At the HSE06 on r2SCAN geometries level, SnO2 (P42/mnm) with W on 6.25% of the Sn sites (1.7×10²¹ cm⁻³) (periodic array of neutral dopants, at the undoped r2SCAN lattice, no spin-orbit coupling) (remark: not checked against measurements; dopant states pin the Fermi level, so the carrier count is an estimate) shows a mean energy of the second-lowest majority-spin W d level in the conduction band (above the valence band edge) of 5.52 eV, a bottom of the second-lowest majority-spin W d level in the conduction band (above the valence band edge) of 5.48 eV, a top of the second-lowest majority-spin W d level in the conduction band (above the valence band edge) of 5.56 eV, a filling of the second-lowest majority-spin W d level in the conduction band of 0.0 % and a share on W of the second-lowest majority-spin W d level in the conduction band of 77 %.